Simulation summary

When an Co atom inserted into amorphous SiOCN containing 11% H (total charge -1, EF halfway between the band edges, sample mean over cells with the metal at each cell's lowest-energy site) is calculated with HSE06 on r2SCAN geometries (remark: not checked against measurements; the glass is a bond-switching model; this method may prefer other sites), the solution energy (against a free Co atom) is -0.61 eV.

When few-layer WSe2 (5 layers, AbA BcB AbA BaB AbA stacking order) (stacking listed bottom to top, anions in uppercase) is calculated with rev-vdW-DF2 with spin-orbit coupling (remark: not checked against measurements), the valence band maximum relative to the vacuum above (at Γ) is -5.017 eV, the share of the valence band maximum on layer 1 from the bottom is 9 %, the share of the valence band maximum on layer 2 from the bottom is 38 %, the share of the valence band maximum on layer 3 from the bottom is 35 %, the share of the valence band maximum on layer 4 from the bottom is 16 % and the share of the valence band maximum on layer 5 from the bottom is 3 %.

We ran RPBE//rev-vdW-DF2 on MoO2(a) → MoO(a) + O(a) on the Mo(110) facet (remark: the saddle has no imaginary mode on a rigid slab; an earlier saddle may be higher) and found that its activation barrier from the adsorbed reactant is 0.07 eV.

We ran DFT-LDA on wurtzite AlN with Sc on 33.3% of the cation sites, with the dopants filling whole columns along c (stress-free, Al32Sc16N48 cell, single domain) and found that its piezoelectric constant d33 is 25.5 pm/V, its piezoelectric constant d31 is -9.3 pm/V, its piezoelectric constant d15 is -2.8 pm/V and its piezoelectric constant d33,f of a clamped film (along c) is 12.95 pm/V.